Simulation summary

| compound | system | method | remark | intrinsic coercive field for forward switching, from the steepest slope of the energy path [MV/cm] | intrinsic Ec from the steepest slope of the path (backward) [MV/cm] |
|---|---|---|---|---|---|
| polar orthorhombic ZrO2 whose cation sites are 3.12% Y and 3.12% Sc, with 1.56% of the O sites vacant to compensate | stress-free, one quasi-random Zr30YScO63 cell, uniform polarization reversal through the tetragonal structure | r²SCAN+rVV10 | this method missed its lab check; real films switch at far lower fields | 8.4 | 7.4 |
| ytterbium-doped wurtzite AlN (8.33% of cation sites) | stress-free, one quasi-random Al44Yb4N48 cell, uniform polarization reversal through the layered hexagonal structure | DFT-LDA | the same calculation in r2SCAN+rVV10 missed its lab check; real films switch at far lower fields | 24.3 | 24.3 |
| wurtzite Al0.67Sc0.33N with substitutional Ca (2.08% of cations) and substitutional O (2.08% of anions) | stress-free, one quasi-random Al31Sc16CaN47O cell, uniform polarization reversal through the layered hexagonal structure | DFT (r2SCAN) | the same calculation in r2SCAN+rVV10 missed its lab check; real films switch at far lower fields | 13.2 | 13.5 |
| polar orthorhombic Hf0.5Zr0.5O2 whose cation sites are 6.25% Y and 3.12% Ti, with 1.56% of the O sites vacant to compensate | stress-free, one quasi-random Zr15Hf14Y2TiO63 cell, uniform polarization reversal with oxygen crossing the cation planes, through Pbcm | r²SCAN+rVV10 | this method missed its lab check; real films switch at far lower fields | 15.3 | 17.0 |
| polar orthorhombic (Pca21) HfO2 with 12.5% Ce on the cation sites, the dopants filling adjacent cation planes in turn, normal to the b axis | stress-free, Hf28Ce4O64 cell, uniform polarization reversal with oxygen crossing the cation planes, through Pbcm | DFT (PBEsol) | the same calculation in r2SCAN+rVV10 missed its lab check; real films switch at far lower fields | 17.2 | 17.5 |
| Hf0.5Zr0.5O2 (polar orthorhombic, No. 29) doped with Gd and Ta on 6.25% and 6.25% of the cation sites respectively | stress-free, one quasi-random Hf14Zr14Gd2Ta2O64 cell, uniform polarization reversal with the polar and spacer layers swapping roles | DFT (r2SCAN) | the same calculation in r2SCAN+rVV10 missed its lab check; another path to the same state is lower; real films switch at far lower fields | 10.7 | 11.4 |
| wurtzite Al0.67Sc0.33N with Ga on 16.7% of the cation sites | (0001) film at -2% biaxial strain, one quasi-random Al24Sc16Ga8N48 cell, uniform polarization reversal through the layered hexagonal structure | DFT (PBEsol) | the same calculation in r2SCAN+rVV10 missed its lab check; real films switch at far lower fields | 29.2 | 29.4 |
| Cd-doped polar orthorhombic HfO2 (Pca2₁) with Cd on 3.12% of cation sites and charge-compensating vacancies on 1.56% of O sites | stress-free, one quasi-random Hf31CdO63 cell, uniform polarization reversal with oxygen crossing the cation planes, through Pbcm | r²SCAN+rVV10 | this method missed its lab check; real films switch at far lower fields | 18.0 | 18.0 |
| Hf0.5Zr0.5O2 (polar orthorhombic, No. 29) doped with Ga and Ta on 6.25% and 6.25% of the cation sites respectively | stress-free, one quasi-random Hf14Zr14Ga2Ta2O64 cell, uniform polarization reversal through the tetragonal structure | DFT (r2SCAN) | the same calculation in r2SCAN+rVV10 missed its lab check; real films switch at far lower fields | 8.5 | 9.9 |
| Gd-doped polar orthorhombic Hf0.5Zr0.5O2 (Pca2₁) with Gd on 6.25% of cation sites and charge-compensating vacancies on 1.56% of O sites | (001) film at -2% biaxial strain, one quasi-random Hf15Zr15Gd2O63 cell, uniform polarization reversal with oxygen crossing the cation planes, through Pbcm | r²SCAN+rVV10 | this method missed its lab check; real films switch at far lower fields | 18.1 | 16.8 |
| polar orthorhombic (Pca21) ZrO2 with Sc on 12.5% of the cation sites and F on 6.25% of the anion sites | stress-free, one quasi-random Zr28Sc4O60F4 cell, uniform polarization reversal with oxygen crossing the cation planes, through Pbcm | DFT-LDA | the same calculation in r2SCAN+rVV10 missed its lab check; real films switch at far lower fields | 13.7 | 13.7 |
| Pca2₁ HfO2 with 25% Ce on the cation sites | stress-free, one quasi-random Hf24Ce8O64 cell, uniform polarization reversal with oxygen crossing the cation planes, through Pbcm | r²SCAN+rVV10 | this method missed its lab check; real films switch at far lower fields | 14.4 | 14.2 |